First-principles data

## Cs2SiS3 (C2/m)
r²SCAN+rVV10 results
formation energy from the elements: -1.35 eV/atom

## ScIn2 (Cmmm, No. 65)
r2SCAN meta-GGA results
formation energy from the elements: -0.47 eV/atom

## Na2W2O7 (Cmc2_1, No. 36)
r²SCAN+rVV10 results
formation energy from the elements: -2.35 eV/atom
observed: Na2W2O7 (Cmce): formation enthalpy -574.8 kcal/mol (298 K)

## ZrTaC2 (R-3m, No. 166)
r²SCAN+rVV10 results
formation energy from the elements: -0.93 eV/atom